First-principles data

compound, system, functional, remark, result
Si segregant at the Σ11 (332)[1-10] STGB in fcc Cu, 1 solute atom per 1.20 nm², PBEsol, only its sign in r2SCAN was checked against measurements, "Rice-Wang ΔW_sep per solute, no solute migration to a better surface site after cleavage (< 0 embrittling) -0.18 eV"
gallium at the (11-21)[1-100] symmetric tilt grain boundary in hcp ruthenium, 1 solute atom per 0.84 nm², PBEsol, only its sign in r2SCAN was checked against measurements, "solute-induced change in the work of separation per solute atom in the Rice-Wang model, lowest-energy site on either fracture surface (negative = embrittling) -1.49 eV"
Ti substituting for Mo at the tetragonal MoSi2(110)/Ta-terminated WC-type TaN(0001) coincidence interface, "1 solute per 0.71 nm², 4:9 surface unit cell match, twist angle 0.1°, TaN strain 2.8% and 2.5%", PBEsol, "the same calculation in r2SCAN missed its lab check; an idealized interface, with no sites tried inside the TaN; the conductor would break within itself first", "Rice-Wang strengthening energy per solute atom (positive = strengthening, negative = embrittling), solute remaining on the MoSi2 surface -0.40 eV"
F at the coincidence boundary between Cu (001) and TiN (001), "1 solute per 0.83 nm², 13:9 surface unit cell match, twist angle 33.7°, TiN strain 1.5% and 1.5%", RPBE, "the same calculation in r2SCAN missed its lab check; an idealized interface, with no sites tried inside the TiN", "Rice-Wang change in work of separation per solute atom, solute on the Cu fracture surface (negative if embrittling) -0.91 eV"
Zn_Cu at the (112)[1-10] symmetric tilt grain boundary in θ-CuAl2, 1 solute atom per 0.83 nm², PBEsol, not checked against measurements; the fracture surfaces are metastable, "solute-induced change in the work of separation per solute atom in the Rice-Wang model, lowest-energy site on either fracture surface (negative = embrittling) -0.31 eV"
Co-site Sn at the Si-terminated CoSi2(111)–BLG coincidence interface, "1 solute atom/1.10 nm², supercell matching 3:7 surface cells, rotation θ = 10.9°, ε(graphene) = 0.1%, 0.1%", rev-vdW-DF2, "the same calculation in r2SCAN missed its lab check; an idealized interface, with no sites tried inside the graphene", "Rice-Wang strengthening energy per solute atom (positive = strengthening, negative = embrittling), solute remaining on the CoSi2 surface -0.37 eV"
Al in an interstitial site at the (11-21) twin boundary of WC-structured TaN, 1 solute atom per 0.66 nm², RPBE, not checked against measurements, "Rice-Wang ΔW_sep per solute, no solute migration to a better surface site after cleavage (< 0 embrittling) -2.79 eV"
Si-doped Σ9 (221)[1-10] symmetric tilt grain boundary in bcc W, 1 solute atom per 0.90 nm², PBEsol, only its sign in r2SCAN was checked against measurements, "solute-induced change in the work of separation per solute atom in the Rice-Wang model, lowest-energy site on either fracture surface (negative = embrittling) -0.35 eV"
Ru_Al substitution at the CSL Σ7 (321)[-111] symmetric tilt boundary in NiAl (CsCl structure), 1 solute atom per 0.92 nm², r2SCAN, not checked against measurements, "solute-induced change in the work of separation per solute atom in the Rice-Wang model, lowest-energy site on either fracture surface (negative = embrittling) 0.33 eV; Δ(2γ_int), solute at its most stable site on either fracture surface 0.06 J m⁻²; surface binding energy of the solute with respect to a substitutional site in bulk NiAl, most stable site on either fracture surface, negative for binding -0.29 eV"
N at the coincidence interface of Cu(111) with N-terminated wurtzite AlN(000-1), "1 solute per 0.72 nm², 13:9 surface unit cell match, twist angle 13.9°, AlN strain -2.2% and -2.2%", RPBE, "the same calculation in r2SCAN missed its lab check; an idealized interface, with no sites tried inside the AlN; the cell's two interfaces act on each other across the thin layer; the fracture surfaces are metastable; the conductor would break within itself first; includes a transfer of charge that parted faces wouldn't have", "Rice-Wang strengthening energy per solute atom (positive = strengthening, negative = embrittling), solute remaining on the AlN surface -2.40 eV"
Al at the coincidence interface of Mo(110) with two sheets of graphene, "one solute atom per 1.12 nm², matched at 16:22 surface cells, rotated by 6.2°, graphene strained by -0.1% and -2.6%", RPBE+D4, "the same calculation in r2SCAN missed its lab check; an idealized interface, with no sites tried inside the graphene; its dispersion energy is unsure; its electronic state is unsure", Rice-Wang work-of-separation change ΔW_sep per segregated atom ending up on the exposed graphene (positive if strengthening) 4.11 eV
N segregant at the Σ11 (113)[1-10] STGB in fcc Au, 1 solute atom per 0.71 nm², r2SCAN, only its sign was checked against measurements, "solute-induced change in the work of separation per solute atom in the Rice-Wang model, lowest-energy site on either fracture surface (negative = embrittling) -0.77 eV; Δ(2γ_int), solute at its most stable site on either fracture surface -0.17 J m⁻²"
Be at the Σ5 (310)[001] symmetric tilt grain boundary in bcc Mo, one solute atom per 0.78 nm², RPBE, only its sign in r2SCAN was checked against measurements, "Rice-Wang ΔW_sep per solute, no solute migration to a better surface site after cleavage (< 0 embrittling) 0.10 eV"
Mn at the coincidence boundary between Mo (110) and TiN (001), "1 solute per 0.84 nm², 12:10 surface unit cell match, twist angle 26.2°, TiN strain -1.9% and -4.1%", RPBE, "the same calculation in r2SCAN missed its lab check; an idealized interface, with no sites tried inside the TiN; the fracture surfaces are metastable", "Rice-Wang strengthening energy per solute atom (positive = strengthening, negative = embrittling), solute remaining on the TiN surface 2.45 eV"
Ti substituting for Ni at the Σ3 (111)[1-10] symmetric tilt grain boundary in fluorite NiSi2, one solute atom per 0.88 nm², r2SCAN, "not checked against measurements; a lower, rearranged form isn't counted", "solute-induced change in the work of separation per solute atom in the Rice-Wang model, lowest-energy site on either fracture surface (negative = embrittling) 0.90 eV; Δ(2γ_int), solute at its most stable site on either fracture surface 0.16 J m⁻²; free-surface segregation energy from its most stable form, off the lattice sites beside an empty Ni site, in bulk NiSi2 (negative if bound) (solute at its most stable site on either fracture surface) 0.00 eV"
"Mn at the Rh/TaN coincidence phase boundary, (111) plane of Rh against the N-terminated (0001) plane of WC-type TaN", "1 solute per 1.00 nm², 16:13 surface unit cell match, twist angle 13.9°, TaN strain 1.5% and 1.5%", RPBE, "the same calculation in r2SCAN missed its lab check; an idealized interface, with no sites tried inside the TaN; the fracture surfaces are metastable", "Rice-Wang change in work of separation per solute atom, solute on the Rh fracture surface (negative if embrittling) 0.46 eV"